Crystal, Symmetry, System, Method, Remark, Result
reaction Mo((CH3)3CN)2* → Mo((CH3)3CN)* + (CH3)3CN* on Si-terminated tetragonal MoSi2(112), -, -, optB88-vdW//rev-vdW-DF2, the same calculation in rev-vdW-DF2 missed its lab check; the saddle has no imaginary mode on a rigid slab; a much lower path may exist, "ETS − EIS, with the adsorbed reactant as initial state 1.24 eV"
the reaction hfac* → CF3C(O)CC(CF3)O* + H* on Cu(111), -, hfac: hexafluoroacetylacetonate, optB88-vdW//rev-vdW-DF2, the same calculation in rev-vdW-DF2 missed its lab check, "ETS − EIS, with the adsorbed reactant as initial state 1.26 eV"
methylated amorphous SiO2 with 2.8 Si-CH3/nm² and 1.4 OH/nm² (model of SiOCH), -, "reaction Ru(chd)(CO)3 → Ru(chd)(CO)2* + CO (Ru(chd)(CO)3 = tricarbonyl(1,3-cyclohexadiene)ruthenium) at a full inhibitor layer of bis(dimethylamino)dimethylsilane (bound by SiMe2(NMe2)2 + H* → SiC4H12N* + C2H7N; 0.7 per nm²), cell footprint 1.45 nm²", optB88-vdW//r2SCAN+rVV10, not checked against measurements; one patch of a glass that a learned potential made; the slab may have a lower form, "overall reaction energy, separated reactants to separated products 1.22 eV"
an isolated pair of neutral Kr and Sn atoms, -, "lowest electronic state found, positive if the Sn end is positive", scalar-relativistic r2SCAN, -, dipole moment μ at an interatomic distance of 0.3 Å -2.47 D; dipole moment μ at an interatomic distance of 0.35 Å -4.82 D; dipole moment μ at an interatomic distance of 0.4 Å 1.73 D; dipole moment μ at an interatomic distance of 0.45 Å -3.80 D; dipole moment μ at an interatomic distance of 0.5 Å -1.97 D; dipole moment μ at an interatomic distance of 0.6 Å -2.63 D
bcc Ta, -, "interstitial oxygen (O_i) diffusion, path: the lowest for long-range travel", r2SCAN meta-GGA, the same calculation in PBEsol missed its lab check, lowest eigenvalue of the saddle-point elastic dipole tensor relative to the orientation-averaged ground state (positive for lattice expansion) 2.1 eV; intermediate principal value of the saddle-point elastic dipole tensor relative to the orientation-averaged ground state (positive = expansive) 4.8 eV; largest principal value of the saddle-point elastic dipole tensor relative to the orientationally averaged ground-state dipole tensor (positive for lattice expansion) 4.8 eV
amorphous Al2O3 with 7.2 OH per nm², -, "reaction [C6H6N]* + Mo(PhEt)2 → [C6H6N]Mo(PhEt)* + PhEt (Mo(PhEt)2 = bis(ethylbenzene)molybdenum) at a full inhibitor layer of aniline (bound by aniline + OH* → C6H6N* + H2O; 4.5 per nm²), 1.11 nm² cell, gas at 10 Pa", transition-state theory on rev-vdW-DF2//r2SCAN+rVV10, not checked against measurements; one patch of a glass that a learned potential made; the slab has a lower form; with estimated vibrations, "Ea,des of the gaseous product at 250 °C (Arrhenius) 0.49 eV; 250 °C desorption rate constant of the gaseous product, as log10(k/s⁻¹) 12.1"
Si2N2O in the amorphous state, -, "reaction Si-O + HF → Si-F + H-O of one molecule with one Si-O bond, at one 1.61 Å bond picked as typical, with the attacked Si bonded to 3 O and 1 N, and the leaving O to 2 Si at an angle of 122° to the bond, before the molecule comes", r2SCAN+rVV10, a learned potential made the glass, Bader charge on the attacked Si atom 3.23 e; q_Bader(leaving O) -1.64 e
gaseous SnH3(SH), -, name: trihydrido(sulfanyl)tin, binary-encounter-Bethe (BEB) theory on Hartree-Fock orbitals with an ωB97M-V threshold, not checked against measurements, total electron ionization (EI) cross-section maximum 9.27 Å²; incident electron energy at maximum ionization cross section 58 eV
"hydroxylated monoclinic ZrO2(-111), with 4.5 bridging OH per nm²", -, "surface O atom (bonded to Zr, and to Hf of the adsorbate; accepting an H bond from O; 0.4 Å above the adsorbate-free surface's top heavy atom) beside the adsorbed product of the step O-H* + Hf(NMe2)4 → O-Hf(NMe2)3* + HNMe2, coverage 0.75 per nm²", r2SCAN+rVV10, the product may have lower forms, bonded O–Zr distance 2.08 Å; surface–adsorbate O–Hf bond length 1.90 Å; H···A contact length of the accepted hydrogen bond (D = O) 2.08 Å
CoAl, Pm-3m, "free-standing 1.87 nm thick (111) film, conduction along [1-21] at 300 K, 23 layers of atoms, each face ending in aluminum", DFT (PBEsol), not checked against measurements, ballistic conductance per unit width at E − EF = -0.2 eV 11.6 G₀/nm; ballistic conductance per unit width at E − EF = -0.1 eV 11.4 G₀/nm; ballistic conductance per unit width at E − EF = +0.1 eV 11.4 G₀/nm; ballistic conductance per unit width at E − EF = +0.2 eV 10.8 G₀/nm
HfSi2, Cmcm, 0.2 at.% excess Hf, RPBE + dilute-defect thermodynamics, the same calculation in r2SCAN missed its lab check on diffusion in compounds, "effective diffusion activation energy along [100] at 300 °C, Si vacancy mechanism, sum of formation and migration energies 1.36 eV; Ea = E_f + Em for diffusion along [100] mediated by Hf antisite-vacancy pairs at 300 °C, effective value 2.61 eV; effective activation energy for Si interstitial-mediated diffusion along the a axis at 300 °C (formation + migration) 4.57 eV"
BaSn3, P63/mmc, r2SCAN structure, HSE06 + Boltzmann transport with a constant mean free path, not checked against measurements, "orbital MR (B ⊥ I, Bλ = 100 T nm, three-axis average) 3.1 %; orbital MR (B ⊥ I, Bλ = 1000 T nm, three-axis average) 59 %; orbital Δρ∥/ρ0 averaged over three axes at Bℓ = 100 T·nm 1.5 %; orbital Δρ∥/ρ0 averaged over three axes at Bℓ = 1000 T·nm 23 %"
bare Mo(110), -, "reaction Ru(tmm)(CO)3 → C7H5O3Ru* + H* (by C-H scission; Ru(tmm)(CO)3 = tricarbonyl(trimethylenemethane)ruthenium) at a full inhibitor layer of ethanol (bound by EtOH → C2H5O* + ½ H2; 5.9 per nm²), 1.54 nm² cell, gas at 10 Pa", transition-state theory on rev-vdW-DF2//r2SCAN+rVV10, "not checked against measurements; an unconfirmed saddle; the inhibitors move aside, over an unknown barrier; with estimated vibrations", "Arrhenius activation energy of the reaction from the adsorbed state at 250 °C 0.48 eV; log10 k_fwd (k_fwd in s⁻¹, adsorbed reactant) at 250 °C 6.0; log10 of the rate constant of the reverse reaction in s⁻¹ at 250 °C 6.3; log10 of the fraction of impinging molecules that react at 250 °C -9.2"
Fe on Au(110) in pseudomorphic registry, -, -, DFT (PBEsol), the same calculation in r2SCAN+rVV10 missed its lab check on wetting; a layer relaxed to another structure in this method; a form with a torn or sheared substrate is lower, energy per atom to bury the first monolayer beneath the top substrate layer -0.24 eV
InGaZnO4 in the amorphous state, -, "O atom (bonded to 1 In, 1 Ga and 2 Zn; 2.87 Å from the defect) at interstitial H (charge -1; as H on metal; nearest metals In at 1.8 Å, In at 2.0 Å, Ga at 2.7 Å, Zn at 2.7 Å and Zn at 3.0 Å)", HSE06 on r2SCAN geometries, such values missed their lab check; a learned potential made the glass; usually not the lowest form at this charge; includes a lasting rearrangement of the glass, oxygen-17 quadrupolar coupling C_Q 3.05 MHz
amorphous In-Ga-O with In:Ga = 1:1, -, "H atom (of a hydroxyl; nearest O at 0.980 and 1.90 Å; its O has In at 2.23 Å (which has 5 O), In at 2.27 Å (6 O), In at 2.43 Å (6 O)) at an O vacancy holding two H (charge +2; as one H on metal and a hydroxyl; the missing O was bonded to 2 In and 1 Ga; nearest metals Ga at 1.9 Å, In at 2.3 Å, In at 2.3 Å, Ga at 3.6 Å and In at 3.7 Å)", r2SCAN meta-GGA, "such values missed their lab check, which had only other elements; a learned potential made the glass", ²H C_Q 0.250 MHz; η (EFG) 0.06
Ta/N co-substituted rutile TiO2 (2 Ti-site Ta and 2 O-site N per 8 f.u.), -, "minimum-energy configuration among those tried, relaxed to σ = 0, SG P1, ideal rutile axes a ≤ b, one domain, 0 K, constant strain", DFT-LDA, the same calculation in r2SCAN+rVV10 missed its lab check; undoped rutile TiO2 comes out much too soft, "b-axis relative permittivity between −1 and +1 MV/cm 132; induced dipole moment per unit volume along b at 1 MV/cm (dielectrically stiffer sense) 10.86 μC/cm²; energy storage density at 1 MV/cm along b, in the stiffer direction 5.16 J/cm³; b-axis polarisation at 1 MV/cm relative to zero field (softer sense) 12.28 μC/cm²; dielectric energy density at 1 MV/cm applied in the more easily polarised sense of the b axis 6.03 J/cm³"
H/Al3Ti(110) adlayer system with atomic H on the Al termination, -, 1.4 nm² of surface per periodic cell, RPBE//rev-vdW-DF2, not checked against measurements, "adlayer formation energy per adsorbate at 0.7/nm², with gas-phase H2 as the reference state 0.01 eV; adlayer formation energy per adsorbate at 4.3/nm², with gas-phase H2 as the reference state 0.02 eV; adlayer formation energy per adsorbate at 6.4/nm², with gas-phase H2 as the reference state 0.02 eV; adlayer formation energy per adsorbate at 8.6/nm², with gas-phase H2 as the reference state 0.01 eV; adlayer formation energy per adsorbate at 10.7/nm², with gas-phase H2 as the reference state 0.02 eV; adlayer formation energy per adsorbate at 12.9/nm², with gas-phase H2 as the reference state 0.02 eV"
Σ5 (310)[001] symmetric tilt grain boundary in diamond-cubic Ge, -, -, r2SCAN meta-GGA, "from thin grains and few k-points, so it can be tenths of an eV off", theoretical E_gap 1.02 eV
a-Ta2O5 (4.7 OH/nm²), -, "reaction [C5H7O2]* + Ru(tmm)(CO)3 → [C5H7O2]Ru(tmm)(CO)2* + CO (Ru(tmm)(CO)3 = tricarbonyl(trimethylenemethane)ruthenium) at a full inhibitor layer of acetylacetone (enol) (bound by Hacac + OH* → C5H7O2* + H2O; 3.1 per nm²), less one molecule per cell,, 1.27 nm² surface unit cell, gas-phase pressure of 10 Pa", transition-state theory on rev-vdW-DF2//r2SCAN+rVV10, not checked against measurements; one patch of a glass that a learned potential made; the slab has a lower form; with estimated vibrations, "log10 k_fwd (k_fwd in s⁻¹, adsorbed reactant) at 250 °C -3.5"
[Ga(C3H10N2)(H2O)4]3+ cation in aqueous media, -, "octahedral, singlet, ligand bound by 2 amine N; ligand, in any protonation state: 1,3-diaminopropane", ωB97M-V/SMD//B3LYP-D4 with 12 explicit outer waters, -, total IAO charge on the outer water molecules 0.70 e
amorphous 1:3:2 indium-gallium-zinc oxide, -, "Ga atom (bonded to 4 O; 3.91 Å from the defect) at interstitial H (charge -1; as a hydroxyl; nearest metals Zn at 2.5 Å, In at 2.7 Å, Ga at 2.8 Å, In at 2.8 Å and In at 3.0 Å)", HSE06 on r2SCAN geometries, "such values missed their lab check; a learned potential made the glass; metals trap two of the electrons, and in HSE06 such forms are almost never as stable as charge +1; includes a lasting rearrangement of the glass", ⁷¹Ga C_Q 27.2 MHz
"amorphous Si3N4, surface groups: 4.3 NH2/nm² + 4.3 NH/nm²", -, "inhibitor layer of ethanol (bound by EtOH → C2H5O* + H*, opening a bond of the surface), cell footprint 1.16 nm²", optB88-vdW//r2SCAN+rVV10, r2SCAN+rVV10 missed its lab check on layers' densities and losses; one more molecule would fit; one patch of a glass that a learned potential made; sensitive to the site; the slab has a lower form; this layer may not form, "θ_sat, until sites run out or further molecules gain over 1.0 eV less than the first 2.6 molecules per nm²"
gas-phase formation of WHF5 and SiH3SiH2F from WF6 and Si2H6 via ligand exchange, -, -, ωB97X-D3(BJ), -, W–F interatomic distance for the bond that reacts in the first reactant 1.84 Å; Mayer bond order of the first reactant's reacting tungsten–fluorine bond 1.09; q_Hirshfeld(W) in the first reactant 0.99 e; d(Si–H) of the reacting bond in the second reactant 1.49 Å; MBO(Si–H) for the reacting bond in the second reactant 0.95; reaction-site Si charge in the second reactant from Hirshfeld population analysis 0.2 e